Calculated properties

Ni5SnAs (P4/mmm) was studied in r²SCAN, where its CIELAB lightness L* equals 80, its CIELAB a* equals -1, its CIELAB b* equals 12 and its C* value in CIELAB color space equals 12.
Within r2SCAN+rVV10, La5Sn2P2 (Cmce) is found to have a CIELAB lightness L* of 69, a CIELAB a* of 2, a CIELAB b* of -3 and a C* value in CIELAB color space of 4.
Within r²SCAN, Sc3Cu4Sn2 (P-62m) is found to have a CIELAB lightness L* of 76, a CIELAB a* of -1, a CIELAB b* of 4 and a C* value in CIELAB color space of 4.
Within r²SCAN, orthorhombic SrPdO₂ (Cmme, no. 67) is found to have a CIELAB lightness L* of 48, a CIELAB a* of 8, a CIELAB b* of -3 and a C* value in CIELAB color space of 9.